The (100) surface of SiTe2 (I-42d) was studied in r²SCAN, where its surface energy equals 0.43 J/m².